With r2SCAN+rVV10, we obtain for Ca2Mg2Zn4As2Te3Se2 (R3m) a B0 of 44 GPa.
With r²SCAN, we obtain for Cs2Zr10Se15 (P321) a B0 of 52 GPa.
Calculations on PbCd2S3 (P-3m1) with r2SCAN+rVV10 yield a B0 of 77 GPa.
Calculations on metavanadic acid (P21/c) with r2SCAN+U+rVV10 yield a B0 of 41 GPa.
With r²SCAN, we obtain for Ca2Pt8P (Amm2) a B0 of 166 GPa.
Calculations on NaLiWO4 (P4122) with r²SCAN yield a B0 of 62 GPa.
Calculations on Pd3PtAs8 (P21) with r2SCAN+rVV10 yield a B0 of 132 GPa.
Calculations on strontium manganate(VI) (P21/c) with r2SCAN+U yield a B0 of 60 GPa.
Calculations on Co12Zn3InN3 (R3m) with r²SCAN yield a B0 of 192 GPa.
Calculations on ordered SrTe0.2Se0.8 (R-3m) with r2SCAN+rVV10 yield a B0 of 44 GPa.
Calculations on ordered In0.25Ga0.75Te (P3m1) with r2SCAN+rVV10 yield a B0 of 25 GPa.
With r2SCAN+U, we obtain for BaNiAs2O7 (P21/c) a B0 of 58 GPa.